r2SCAN+U and HSE06 run on Co1 Mg1 O6 Te1 (space group P-31c) finished: εs = 11.2
r2SCAN run on Mg1 S1 Se1 Zn1 (space group P3m1) (remark: signs depend on the cell's orientation) finished: piezoelectric stress coefficient e15 = -0.17 C/m², piezoelectric stress coefficient e22 = 0.23 C/m², piezoelectric stress coefficient e31 = -0.10 C/m², piezoelectric stress coefficient e33 = 0.25 C/m²
r2SCAN run on Ba1 H2 O10 V2 Zn3 (space group R-3m) (remark: has imaginary modes) finished: minimum phonon frequency (negative if imaginary) = -21 cm⁻¹, upper limit of the phonon spectrum = 3123 cm⁻¹, ωLO,max at Γ = 3123 cm⁻¹
HSE06 + SOC run on Bi1 O6 Sb1 Sr1 (space group P-31c), free carriers (electrons) finished: maximum PF/τ at 300 K = 2.8 ×10¹⁰ W/(m K² s), maximum PF/τ at 600 K = 8.1 ×10¹⁰ W/(m K² s), maximum PF/τ at 900 K = 14 ×10¹⁰ W/(m K² s)
HSE06 + SOC run on Ca1 In4 Mg1 S8 (space group R3m), hole transport finished: S (300 K, doping 1e+18 cm⁻³) = 577 μV/K, S (300 K, doping 1e+19 cm⁻³) = 385 μV/K, S (300 K, doping 1e+20 cm⁻³) = 229 μV/K, S (300 K, doping 1e+21 cm⁻³) = 131 μV/K
HSE06 run on Ga1 Mn1 O5 Y1 (space group Pbam) finished: ε∞ = 4.70, refractive index (RI) = 2.17, linear birefringence = 0.235, sub-bandgap reflectance = 0.136, electronic dipole polarizability = 11.5 Å³ per formula unit
HSE06 run on Li2 O2 (space group Pnma) finished: ε∞ = 2.69, refractive index (RI) = 1.64, linear birefringence = 0.303, sub-bandgap reflectance = 0.059, electronic dipole polarizability = 2.77 Å³ per formula unit
r2SCAN run on Cu1 O4 Se1 (space group Pnma), for T = 300 K finished: lattice thermal conductivity κL = 2.6 W/m-K, phonon thermal conductivity of the isotopically pure crystal = 2.6 W/m-K, polycrystalline lattice thermal conductivity (100 nm grain size) = 2.1 W/m-K, thermal diffusivity of the lattice = 1.0 mm²/s, volumetric heat capacity at constant volume = 2.47 MJ/(m³ K), specific-heat-weighted anharmonic phonon linewidth in percent of frequency = 3.1
r2SCAN run on Al2 F2 O8 P2 Sr1 (space group P2_12_12_1) finished: Sr RMS displacement per axis at 0 K = 0.045 Å, Al RMS displacement per axis at 0 K = 0.042 Å, P RMS displacement per axis at 0 K = 0.037 Å, O RMS displacement per axis at 0 K = 0.054 Å, F RMS displacement per axis at 0 K = 0.056 Å
r2SCAN run on Ac2 O3 (space group P-3m1) finished: minimum Ac–O interatomic distance = 2.46 Å
r2SCAN run on Ca2Cu(PO4)2 (space group C2/m) finished: volume = 12.8 Å³/atom
r2SCAN + SOC run on Ag2 Cd1 Ge1 Se2 Te2 (space group C2), free carriers (electrons) (remark: The undoped crystal's own electrons and holes change the coefficient by 10 μV/K or more up to 10¹⁸ per cm³ at 600 K and up to 10¹⁹ at 900 K, and the second set's often at heavier doping and lower temperature too. Those values hang on the gap, and on giving electrons and holes the same relaxation time. r2SCAN usually makes a gap too narrow. HSE06 gives these bands a gap of 0.67 eV) finished: S (900 K, doping 1e+18 cm⁻³) = -134 μV/K, S (900 K, doping 1e+19 cm⁻³) = -172 μV/K, S (900 K, doping 1e+20 cm⁻³) = -134 μV/K